Calculated properties

| Formula | Space group | System | Method | Energy of formation [eV] |
|---|---|---|---|---|
| SiO<sub>2</sub> | Ima2, no. 46 | point defect Va<sub>O</sub><sup>0</sup> (site 2 of 3), Si-rich limit, 36-atom supercell | PET-OMat-S (machine-learned potential) | 1.20 |